Relaxed structures from a DFT study of these cases:
- TiBr4 adsorbed on a full inhibitor layer of (dimethylamino)trimethylsilane (bound by SiMe3(NMe2) → SiC5H14N* + ½ H2; 1.9 per nm²) on bare Ru(0001)
- the reaction [C5H14NSi]* + TiBr4 → Br* + [C5H14NSi]TiBr3* at a full inhibitor layer of (dimethylamino)trimethylsilane (bound by SiMe3(NMe2) → SiC5H14N* + ½ H2; 1.9 per nm²) on bare Ru(0001)
- the reaction TiBr4 → TiBr4* (between the inhibitors) at a full inhibitor layer of (dimethylamino)trimethylsilane (bound by SiMe3(NMe2) → SiC5H14N* + ½ H2; 1.9 per nm²) on bare Ru(0001)
- the reaction TiBr4 → TiBr3* + Br* at a full inhibitor layer of (dimethylamino)trimethylsilane (bound by SiMe3(NMe2) → SiC5H14N* + ½ H2; 1.9 per nm²) on bare Ru(0001)
- TiBr4 adsorbed on a full inhibitor layer of (dimethylamino)trimethylsilane (bound by SiMe3(NMe2) → SiC5H14N* + ½ H2; 1.9 per nm²), less one molecule per cell, on bare Ru(0001)
- the reaction TiBr4 → TiBr3* + Br* at a full inhibitor layer of (dimethylamino)trimethylsilane (bound by SiMe3(NMe2) → SiC5H14N* + ½ H2; 1.9 per nm²), less one molecule per cell, on bare Ru(0001)

They can include metastable forms and reference structures, such as a clean host or a free molecule. Learned potentials proposed many of the starting structures, and made any amorphous part.

A slab (Br4C10H28N2Ru100Si2Ti), relaxed in r2SCAN+rVV10 with the first 50 atoms held:
147
Lattice="13.485 0 0 -6.7425 11.6784 0 0 0 25" pbc="T T F"
Ru 0 1.557 6
Ru 2.697 1.557 6
Ru 5.394 1.557 6
Ru 8.091 1.557 6
Ru 10.788 1.557 6
Ru -1.349 3.893 6
Ru 1.348 3.893 6
Ru 4.045 3.893 6
Ru 6.742 3.893 6
Ru 9.439 3.893 6
Ru -2.697 6.229 6
Ru 0 6.229 6
Ru 2.697 6.229 6
Ru 5.394 6.229 6
Ru 8.091 6.229 6
Ru -4.046 8.564 6
Ru -1.349 8.564 6
Ru 1.348 8.564 6
Ru 4.045 8.564 6
Ru 6.742 8.564 6
Ru -5.394 10.9 6
Ru -2.697 10.9 6
Ru 0 10.9 6
Ru 2.697 10.9 6
Ru 5.394 10.9 6
Ru 1.348 0.779 8.126
Ru 4.045 0.779 8.126
Ru 6.742 0.779 8.126
Ru 9.439 0.779 8.126
Ru 12.136 0.779 8.126
Ru 0 3.114 8.126
Ru 2.697 3.114 8.126
Ru 5.394 3.114 8.126
Ru 8.091 3.114 8.126
Ru 10.788 3.114 8.126
Ru -1.349 5.45 8.126
Ru 1.348 5.45 8.126
Ru 4.045 5.45 8.126
Ru 6.742 5.45 8.126
Ru 9.439 5.45 8.126
Ru -2.697 7.786 8.126
Ru 0 7.786 8.126
Ru 2.697 7.786 8.126
Ru 5.394 7.786 8.126
Ru 8.091 7.786 8.126
Ru -4.046 10.121 8.126
Ru -1.349 10.121 8.126
Ru 1.348 10.121 8.126
Ru 4.045 10.121 8.126
Ru 6.742 10.121 8.126
Ru -0.003 1.567 10.235
Ru 2.702 1.567 10.227
Ru 10.78 1.559 10.248
Ru -2.687 6.228 10.214
Ru 5.384 6.242 10.213
Ru 4.039 8.561 10.244
Ru -5.395 10.908 10.232
Ru 5.401 1.554 10.258
Ru 8.082 1.554 10.252
Ru -1.335 3.892 10.266
Ru 1.347 3.887 10.253
Ru 4.048 3.899 10.253
Ru 6.756 3.885 10.255
Ru 9.424 3.895 10.273
Ru 0.005 6.213 10.259
Ru 2.684 6.226 10.26
Ru 8.086 6.227 10.283
Ru -4.051 8.559 10.284
Ru -1.342 8.57 10.251
Ru 1.347 8.569 10.263
Ru 6.739 8.557 10.276
Ru -2.688 10.89 10.256
Ru 0.007 10.892 10.26
Ru 2.691 10.891 10.255
Ru 5.389 10.894 10.257
Ru 1.345 0.757 12.291
Ru 4.056 0.784 12.271
Ru 6.717 0.789 12.283
Ru 9.465 0.771 12.277
Ru 12.087 0.767 12.263
Ru 2.703 3.09 12.281
Ru 5.364 3.084 12.315
Ru 10.797 3.086 12.278
Ru -1.337 5.446 12.303
Ru 1.352 5.444 12.294
Ru 6.685 5.429 12.344
Ru 4.015 5.468 12.312
Ru -2.671 7.765 12.293
Ru 0.029 7.76 12.295
Ru 2.701 7.76 12.289
Ru 5.349 7.823 12.294
Ru -1.36 10.119 12.348
Ru 4.065 10.115 12.286
Ru -4.068 10.155 12.292
Ru 6.745 10.153 12.32
Ru 0.022 3.058 12.411
Ru 8.123 3.068 12.39
Ru 9.486 5.425 12.358
Ru 8.059 7.828 12.378
Ru 1.367 10.118 12.389
C -5.611 11.429 14.151
Ti 8.033 5.541 14.268
H 6.962 10.834 14.406
H 9.165 0.429 14.549
Br 5.313 4.777 14.511
Br -2.744 6.195 14.514
C -1.565 10.133 14.481
H -4.742 10.86 14.546
H 0.233 7.139 14.573
N 0.027 2.702 14.701
H 11.455 3.214 14.719
N 1.451 10.229 14.663
H 7.393 0.515 14.759
H 11.775 1.469 14.777
H 3.176 2.682 14.765
H -2.411 9.5 14.791
H 3.553 10.057 14.801
H -1.798 11.156 14.81
H 2.689 8.512 14.86
H 1.447 4.255 15.015
Br 7.626 7.92 15.009
C 1.553 11.644 15.048
C -1.364 2.446 15.133
Br 8.414 3.203 15.102
H -0.246 4.747 15.127
Si 1.106 1.306 15.223
C 2.655 9.553 15.187
C 0.461 3.953 15.37
Si -0.076 9.542 15.389
H 3.535 1.153 15.541
C 2.819 1.981 15.527
C 0.153 7.696 15.52
H 8.445 0.081 16.129
H -0.7 7.286 16.066
H 1.054 7.464 16.093
H 12.03 2.479 16.226
H 2.685 9.594 16.285
H 2.868 2.485 16.497
H 0.485 3.828 16.463
H 12.979 0.238 16.829
C 0.454 0.753 16.898
C -0.155 10.149 17.17
H -0.342 11.222 17.239
H 1.175 0.04 17.31
H 0.354 1.571 17.617
H -0.997 9.645 17.654
H 0.739 9.919 17.756

A slab (Br4C10H28N2Ru100Si2Ti), relaxed in r2SCAN+rVV10 with the first 50 atoms held:
147
Lattice="13.485 0 0 -6.7425 11.6784 0 0 0 25" pbc="T T F"
Ru 0 1.557 6
Ru 2.697 1.557 6
Ru 5.394 1.557 6
Ru 8.091 1.557 6
Ru 10.788 1.557 6
Ru -1.349 3.893 6
Ru 1.348 3.893 6
Ru 4.045 3.893 6
Ru 6.742 3.893 6
Ru 9.439 3.893 6
Ru -2.697 6.229 6
Ru 0 6.229 6
Ru 2.697 6.229 6
Ru 5.394 6.229 6
Ru 8.091 6.229 6
Ru -4.046 8.564 6
Ru -1.349 8.564 6
Ru 1.348 8.564 6
Ru 4.045 8.564 6
Ru 6.742 8.564 6
Ru -5.394 10.9 6
Ru -2.697 10.9 6
Ru 0 10.9 6
Ru 2.697 10.9 6
Ru 5.394 10.9 6
Ru 1.348 0.779 8.126
Ru 4.045 0.779 8.126
Ru 6.742 0.779 8.126
Ru 9.439 0.779 8.126
Ru 12.136 0.779 8.126
Ru 0 3.114 8.126
Ru 2.697 3.114 8.126
Ru 5.394 3.114 8.126
Ru 8.091 3.114 8.126
Ru 10.788 3.114 8.126
Ru -1.349 5.45 8.126
Ru 1.348 5.45 8.126
Ru 4.045 5.45 8.126
Ru 6.742 5.45 8.126
Ru 9.439 5.45 8.126
Ru -2.697 7.786 8.126
Ru 0 7.786 8.126
Ru 2.697 7.786 8.126
Ru 5.394 7.786 8.126
Ru 8.091 7.786 8.126
Ru -4.046 10.121 8.126
Ru -1.349 10.121 8.126
Ru 1.348 10.121 8.126
Ru 4.045 10.121 8.126
Ru 6.742 10.121 8.126
Ru 0.006 1.565 10.249
Ru 2.692 1.563 10.24
Ru 10.777 1.564 10.246
Ru 6.748 3.878 10.22
Ru 0 6.221 10.249
Ru 5.378 6.241 10.225
Ru 8.098 6.231 10.216
Ru -1.343 8.562 10.24
Ru 5.387 10.888 10.242
Ru 5.394 1.561 10.251
Ru 8.099 1.553 10.255
Ru -1.34 3.883 10.258
Ru 1.345 3.885 10.262
Ru 4.053 3.9 10.261
Ru 9.436 3.898 10.279
Ru -2.69 6.222 10.252
Ru 2.69 6.232 10.262
Ru -4.046 8.573 10.251
Ru 1.345 8.568 10.265
Ru 4.042 8.57 10.256
Ru 6.74 8.551 10.282
Ru -5.384 10.909 10.258
Ru -2.698 10.889 10.255
Ru 0.008 10.887 10.254
Ru 2.692 10.897 10.265
Ru 12.121 0.746 12.291
Ru 1.298 0.761 12.345
Ru 4.03 0.756 12.294
Ru 6.724 0.774 12.284
Ru 9.456 0.777 12.286
Ru 2.685 3.096 12.279
Ru 5.351 3.128 12.318
Ru 10.789 3.109 12.29
Ru 4.009 5.429 12.331
Ru 6.742 5.446 12.291
Ru -1.325 5.47 12.282
Ru 1.329 5.471 12.29
Ru 9.481 5.455 12.316
Ru -2.657 7.808 12.289
Ru -0.006 7.755 12.288
Ru 2.689 7.777 12.293
Ru 8.115 7.809 12.316
Ru -4.036 10.109 12.294
Ru 4.029 10.111 12.283
Ru 6.767 10.137 12.305
Ru -1.355 10.175 12.341
Ru 0.002 3.137 12.418
Ru 8.119 3.098 12.364
Ru 5.375 7.8 12.369
Ru 1.375 10.093 12.407
C 0.017 0.195 14.023
C -1.169 11.534 14.034
H 12.358 0.403 14.136
H 6.338 0.72 14.156
Ti 6.951 5.557 14.44
H 4.655 0.31 14.469
H 6.839 10.846 14.458
Br 9.234 6.828 14.616
N -0.059 3.073 14.739
Br 4.675 4.237 14.672
N 1.325 10.083 14.73
H 11.36 2.549 14.797
H -1.788 4.291 14.782
H 3.273 10.886 14.835
H 8.725 0.427 14.862
H -1.177 8.049 14.942
H 1.16 7.972 14.928
H 2.818 8.594 14.889
H 2.982 1.898 14.983
Br 8.139 3.331 15.025
H 1.81 4.05 15.016
H 0.402 5.121 14.951
Br 5.652 7.705 15.02
C -1.452 3.326 15.178
C 2.271 11.112 15.22
Si 0.538 1.445 15.308
C 0.769 4.156 15.319
C 1.804 8.785 15.26
Si -0.38 10.406 15.3
C -1.264 8.821 15.711
C 2.343 1.473 15.758
H -2.331 9.048 15.81
H 2.652 0.431 15.899
H -1.53 3.354 16.272
H 2.312 11.125 16.316
H 0.707 4.154 16.418
H 1.843 8.8 16.359
H 12.038 0.889 16.745
H 2.515 2.007 16.696
H -0.916 8.418 16.667
H 6.897 0.69 16.77
C -0.374 1.025 16.895
C -0.282 11.376 16.904
H 0.026 0.081 17.276
H -1.302 11.515 17.276
H -0.232 1.777 17.676
H 0.279 10.853 17.684

A slab (C10H28N2Ru100Si2), relaxed in r2SCAN+rVV10 with the first 50 atoms held:
142
Lattice="13.485 0 0 -6.7425 11.6784 0 0 0 25" pbc="T T F"
Ru 0 1.557 6
Ru 2.697 1.557 6
Ru 5.394 1.557 6
Ru 8.091 1.557 6
Ru 10.788 1.557 6
Ru -1.349 3.893 6
Ru 1.348 3.893 6
Ru 4.045 3.893 6
Ru 6.742 3.893 6
Ru 9.439 3.893 6
Ru -2.697 6.229 6
Ru 0 6.229 6
Ru 2.697 6.229 6
Ru 5.394 6.229 6
Ru 8.091 6.229 6
Ru -4.046 8.564 6
Ru -1.349 8.564 6
Ru 1.348 8.564 6
Ru 4.045 8.564 6
Ru 6.742 8.564 6
Ru -5.394 10.9 6
Ru -2.697 10.9 6
Ru 0 10.9 6
Ru 2.697 10.9 6
Ru 5.394 10.9 6
Ru 1.348 0.779 8.126
Ru 4.045 0.779 8.126
Ru 6.742 0.779 8.126
Ru 9.439 0.779 8.126
Ru 12.136 0.779 8.126
Ru 0 3.114 8.126
Ru 2.697 3.114 8.126
Ru 5.394 3.114 8.126
Ru 8.091 3.114 8.126
Ru 10.788 3.114 8.126
Ru -1.349 5.45 8.126
Ru 1.348 5.45 8.126
Ru 4.045 5.45 8.126
Ru 6.742 5.45 8.126
Ru 9.439 5.45 8.126
Ru -2.697 7.786 8.126
Ru 0 7.786 8.126
Ru 2.697 7.786 8.126
Ru 5.394 7.786 8.126
Ru 8.091 7.786 8.126
Ru -4.046 10.121 8.126
Ru -1.349 10.121 8.126
Ru 1.348 10.121 8.126
Ru 4.045 10.121 8.126
Ru 6.742 10.121 8.126
Ru 8.098 1.561 10.244
Ru 6.742 3.893 10.247
Ru 5.396 6.229 10.247
Ru 8.091 6.23 10.248
Ru -1.346 8.561 10.228
Ru 4.045 8.567 10.247
Ru -2.695 10.886 10.242
Ru -0.006 1.563 10.261
Ru 2.68 1.562 10.257
Ru 5.4 1.57 10.251
Ru 10.785 1.557 10.262
Ru -1.344 3.891 10.256
Ru 1.343 3.89 10.254
Ru 4.048 3.896 10.254
Ru 9.438 3.897 10.258
Ru -2.7 6.229 10.257
Ru -0.001 6.228 10.251
Ru 2.698 6.231 10.257
Ru -4.043 8.565 10.259
Ru 1.344 8.571 10.258
Ru 6.742 8.564 10.252
Ru -5.397 10.909 10.251
Ru 0.008 10.889 10.251
Ru 2.685 10.895 10.257
Ru 5.393 10.9 10.254
Ru 1.368 0.771 12.345
Ru 4.054 0.785 12.284
Ru 6.731 0.799 12.305
Ru 9.448 0.802 12.293
Ru 12.111 0.756 12.31
Ru 2.739 3.14 12.283
Ru 8.102 3.126 12.306
Ru 10.752 3.124 12.293
Ru 5.39 3.156 12.301
Ru 6.744 5.446 12.304
Ru -1.363 5.478 12.293
Ru 1.355 5.475 12.294
Ru 4.058 5.456 12.302
Ru 9.435 5.458 12.302
Ru -2.699 7.785 12.304
Ru -0.022 7.767 12.287
Ru 2.716 7.77 12.294
Ru 5.397 7.79 12.306
Ru 8.093 7.786 12.304
Ru -4.072 10.079 12.297
Ru 4.067 10.107 12.29
Ru 6.738 10.087 12.295
Ru -1.353 10.169 12.334
Ru -0.002 3.134 12.395
Ru 1.366 10.083 12.41
C -1.162 11.506 14.039
H 6.364 0.674 14.18
H 4.671 0.285 14.485
C 1.745 0.736 14.454
H 11.608 0.789 14.47
H 1.067 5.118 14.618
H 2.69 1.225 14.726
N 0.08 3.24 14.68
N 1.303 10.02 14.722
H 2.151 3.722 14.832
H 3.243 10.822 14.847
H -4.94 11.378 14.819
H 8.7 0.364 14.887
H 11.448 3.226 14.888
H -1.3 4.835 14.853
H 1.141 7.906 14.899
H -1.21 7.971 14.86
H 2.799 8.532 14.882
C 1.175 4.134 15.107
C -1.175 3.808 15.22
C 1.78 8.718 15.245
C 2.244 11.043 15.232
Si -0.409 10.325 15.277
C 12.243 0.651 15.366
Si 0.378 1.57 15.357
H 5.685 11.256 15.462
C -1.314 8.736 15.634
H -2.383 8.964 15.701
H 11.622 0.973 16.209
H 1.148 4.3 16.192
H -1.154 3.836 16.319
H 1.802 8.724 16.345
H 2.282 11.036 16.329
H -0.996 8.32 16.595
H 6.855 0.545 16.843
C -0.321 11.225 16.924
C 0.854 1.791 17.165
H 1.855 2.211 17.284
H -1.342 11.338 17.303
H 0.863 0.801 17.63
H 0.154 2.408 17.735
H 0.241 10.667 17.678

A slab (Br4C10H28N2Ru100Si2Ti), relaxed in r2SCAN+rVV10 with the first 50 atoms held:
147
Lattice="13.485 0 0 -6.7425 11.6784 0 0 0 25" pbc="T T F"
Ru 0 1.557 6
Ru 2.697 1.557 6
Ru 5.394 1.557 6
Ru 8.091 1.557 6
Ru 10.788 1.557 6
Ru -1.349 3.893 6
Ru 1.348 3.893 6
Ru 4.045 3.893 6
Ru 6.742 3.893 6
Ru 9.439 3.893 6
Ru -2.697 6.229 6
Ru 0 6.229 6
Ru 2.697 6.229 6
Ru 5.394 6.229 6
Ru 8.091 6.229 6
Ru -4.046 8.564 6
Ru -1.349 8.564 6
Ru 1.348 8.564 6
Ru 4.045 8.564 6
Ru 6.742 8.564 6
Ru -5.394 10.9 6
Ru -2.697 10.9 6
Ru 0 10.9 6
Ru 2.697 10.9 6
Ru 5.394 10.9 6
Ru 1.348 0.779 8.126
Ru 4.045 0.779 8.126
Ru 6.742 0.779 8.126
Ru 9.439 0.779 8.126
Ru 12.136 0.779 8.126
Ru 0 3.114 8.126
Ru 2.697 3.114 8.126
Ru 5.394 3.114 8.126
Ru 8.091 3.114 8.126
Ru 10.788 3.114 8.126
Ru -1.349 5.45 8.126
Ru 1.348 5.45 8.126
Ru 4.045 5.45 8.126
Ru 6.742 5.45 8.126
Ru 9.439 5.45 8.126
Ru -2.697 7.786 8.126
Ru 0 7.786 8.126
Ru 2.697 7.786 8.126
Ru 5.394 7.786 8.126
Ru 8.091 7.786 8.126
Ru -4.046 10.121 8.126
Ru -1.349 10.121 8.126
Ru 1.348 10.121 8.126
Ru 4.045 10.121 8.126
Ru 6.742 10.121 8.126
Ru 5.406 1.549 10.221
Ru 2.689 1.563 10.239
Ru 6.745 3.899 10.245
Ru 5.393 6.222 10.231
Ru 8.088 6.227 10.205
Ru 4.038 8.565 10.244
Ru -0.007 1.56 10.252
Ru 8.081 1.566 10.267
Ru 10.782 1.558 10.258
Ru -1.345 3.887 10.257
Ru 1.344 3.886 10.262
Ru 4.056 3.915 10.272
Ru 9.43 3.889 10.273
Ru -2.688 6.226 10.251
Ru 0.001 6.218 10.256
Ru 2.689 6.232 10.256
Ru -4.042 8.575 10.253
Ru -1.334 8.569 10.252
Ru 1.353 8.57 10.267
Ru 6.736 8.563 10.263
Ru -5.399 10.911 10.258
Ru -2.69 10.89 10.258
Ru 0.01 10.892 10.257
Ru 2.694 10.895 10.253
Ru 5.394 10.899 10.261
Ru 1.34 0.758 12.332
Ru 4.055 0.778 12.265
Ru 6.743 0.778 12.276
Ru 9.458 0.776 12.283
Ru 12.101 0.766 12.301
Ru 2.682 3.114 12.277
Ru 10.789 3.106 12.283
Ru -1.328 5.433 12.276
Ru 1.337 5.46 12.285
Ru 6.744 5.509 12.333
Ru 9.459 5.464 12.294
Ru -2.686 7.767 12.285
Ru 0.014 7.754 12.305
Ru 2.702 7.785 12.283
Ru 5.398 7.81 12.298
Ru 8.087 7.798 12.314
Ru -4.061 10.141 12.291
Ru -1.369 10.126 12.334
Ru 4.064 10.111 12.293
Ru 6.727 10.098 12.293
Ru -0.01 3.109 12.401
Ru 5.353 3.096 12.37
Ru 8.136 3.099 12.391
Ru 4.023 5.493 12.375
Ru 1.358 10.122 12.388
Ti 6.178 4.469 14.239
C 1.393 0.375 14.437
Br -3.985 7.048 14.42
H 0.215 7.169 14.414
C -1.658 10.197 14.452
H 9.077 0.416 14.596
H 11.446 0.698 14.556
Br 4.58 2.183 14.642
H 1.116 4.986 14.617
N 0.042 3.157 14.678
N 1.353 10.213 14.664
H -5.679 11.029 14.688
H 2.418 0.47 14.808
H 7.305 0.506 14.774
H 11.408 3.25 14.848
H -1.255 4.822 14.815
H -2.525 9.595 14.761
H 3.447 9.965 14.823
H -1.849 11.219 14.791
H 2.127 3.542 14.865
H 2.521 8.457 14.9
Br 4.212 5.864 15.032
Br 8.28 3.367 15.068
C 1.17 4.005 15.115
C 1.457 11.625 15.07
C -1.192 3.791 15.189
C 2.528 9.504 15.209
Si -0.2 9.527 15.344
Si 0.237 1.469 15.373
C -0.075 7.667 15.36
C 12.02 0.715 15.498
H -1.052 7.261 15.635
H 5.389 11.351 15.813
H 0.66 7.332 16.099
H 8.325 0.045 16.157
H 11.399 1.234 16.234
H 1.139 4.183 16.198
H -1.194 3.828 16.288
H 2.552 9.558 16.306
C 0.862 1.689 17.131
H 1.898 2.033 17.161
C -0.271 10.038 17.153
H -0.47 11.105 17.275
H 0.831 0.711 17.621
H -1.104 9.501 17.617
H 0.255 2.373 17.731
H 0.629 9.789 17.721

A slab (Br4C15H42N3Ru100Si3Ti), relaxed in r2SCAN+rVV10 with the first 50 atoms held:
168
Lattice="13.485 0 0 -6.7425 11.6784 0 0 0 27.5" pbc="T T F"
Ru 0 1.557 6
Ru 2.697 1.557 6
Ru 5.394 1.557 6
Ru 8.091 1.557 6
Ru 10.788 1.557 6
Ru -1.349 3.893 6
Ru 1.348 3.893 6
Ru 4.045 3.893 6
Ru 6.742 3.893 6
Ru 9.439 3.893 6
Ru -2.697 6.229 6
Ru 0 6.229 6
Ru 2.697 6.229 6
Ru 5.394 6.229 6
Ru 8.091 6.229 6
Ru -4.046 8.564 6
Ru -1.349 8.564 6
Ru 1.348 8.564 6
Ru 4.045 8.564 6
Ru 6.742 8.564 6
Ru -5.394 10.9 6
Ru -2.697 10.9 6
Ru 0 10.9 6
Ru 2.697 10.9 6
Ru 5.394 10.9 6
Ru 1.348 0.779 8.126
Ru 4.045 0.779 8.126
Ru 6.742 0.779 8.126
Ru 9.439 0.779 8.126
Ru 12.136 0.779 8.126
Ru 0 3.114 8.126
Ru 2.697 3.114 8.126
Ru 5.394 3.114 8.126
Ru 8.091 3.114 8.126
Ru 10.788 3.114 8.126
Ru -1.349 5.45 8.126
Ru 1.348 5.45 8.126
Ru 4.045 5.45 8.126
Ru 6.742 5.45 8.126
Ru 9.439 5.45 8.126
Ru -2.697 7.786 8.126
Ru 0 7.786 8.126
Ru 2.697 7.786 8.126
Ru 5.394 7.786 8.126
Ru 8.091 7.786 8.126
Ru -4.046 10.121 8.126
Ru -1.349 10.121 8.126
Ru 1.348 10.121 8.126
Ru 4.045 10.121 8.126
Ru 6.742 10.121 8.126
Ru 2.698 1.561 10.236
Ru 5.397 1.565 10.246
Ru -1.341 3.892 10.249
Ru 4.045 3.894 10.249
Ru 6.739 3.899 10.25
Ru -2.691 6.222 10.247
Ru 0.001 6.228 10.25
Ru -1.344 8.559 10.236
Ru 4.043 8.564 10.249
Ru 6.736 8.564 10.238
Ru 2.693 10.894 10.25
Ru 5.387 10.897 10.246
Ru 0.011 1.57 10.254
Ru 8.093 1.557 10.256
Ru 10.785 1.559 10.258
Ru 1.347 3.885 10.261
Ru 9.439 3.891 10.257
Ru 2.697 6.227 10.26
Ru 5.403 6.23 10.261
Ru 8.075 6.231 10.254
Ru -4.062 8.568 10.259
Ru 1.343 8.57 10.261
Ru -5.382 10.913 10.259
Ru -2.692 10.883 10.259
Ru 0.007 10.884 10.254
Ru 1.31 0.764 12.343
Ru 4.03 0.771 12.29
Ru 6.717 0.784 12.302
Ru 9.452 0.801 12.292
Ru 12.146 0.751 12.3
Ru 2.718 3.117 12.296
Ru 5.355 3.114 12.279
Ru 8.105 3.09 12.292
Ru 10.763 3.114 12.291
Ru 4.022 5.448 12.294
Ru -1.328 5.481 12.28
Ru 1.363 5.471 12.294
Ru 9.459 5.469 12.3
Ru -2.69 7.804 12.292
Ru -0.004 7.766 12.296
Ru 2.712 7.763 12.292
Ru 5.378 7.801 12.296
Ru 8.127 7.758 12.343
Ru -4.045 10.121 12.312
Ru 4.066 10.089 12.279
Ru 6.761 10.106 12.293
Ru -1.343 10.162 12.344
Ru -0.021 3.166 12.403
Ru 6.709 5.408 12.403
Ru 1.408 10.108 12.405
C 0.122 0.36 14.092
C 9.068 6.929 14.094
C -1.093 11.392 14.091
H 12.467 0.538 14.19
H 6.375 0.611 14.19
H 9.482 5.853 14.191
H 4.731 0.115 14.559
H -3.61 7.525 14.56
H 6.977 11.042 14.559
H 2.908 2.691 14.739
H 6.899 3.143 14.694
N -0.173 3.217 14.699
H -2.076 4.13 14.693
N 6.74 5.248 14.699
H -0.476 7.813 14.741
H 5.663 8.188 14.742
N 1.528 10.215 14.701
H 3.273 11.402 14.702
H 8.507 0.653 14.803
H 11.362 2.359 14.801
H 8.457 3.987 14.803
H 4.888 4.267 14.936
H 1.488 4.529 14.911
H -0.099 5.311 14.937
H 4.774 6.033 14.91
H 1.827 8.119 14.914
H 3.301 9.098 14.941
C -1.587 3.252 15.136
C 7.415 4.006 15.136
C 2.266 11.419 15.14
Si 0.657 1.706 15.287
C 0.461 4.429 15.266
C 5.372 5.192 15.265
Si 7.635 6.721 15.29
C 2.257 9.057 15.269
Si -0.197 10.254 15.287
C 2.451 2.129 15.564
C 6.374 8.064 15.569
C -0.732 8.49 15.565
H 3.034 1.216 15.691
H -1.814 8.446 15.694
H 6.875 9.023 15.707
Br -4.047 10.123 15.957
H -1.661 3.326 16.228
H 7.386 3.903 16.228
H 2.363 11.447 16.233
H 0.452 4.4 16.365
H 5.401 5.199 16.365
H 2.234 9.08 16.368
H 2.548 2.716 16.483
H 5.812 7.85 16.484
H -0.272 8.112 16.484
H 6.827 0.473 16.9
H 12.358 1.002 16.899
H 9.135 5.528 16.904
C -0.073 1.285 16.962
C 8.362 6.298 16.966
C -0.199 11.098 16.962
H 0.461 0.428 17.379
H 8.835 7.189 17.384
H -1.209 11.064 17.375
H 0.024 2.099 17.686
H 7.607 5.973 17.687
H 0.455 10.606 17.687
Ti -4.045 10.123 18.347
Br 3.222 0.62 19.08
Br -2.422 8.582 19.082
Br 7.295 9.489 19.084
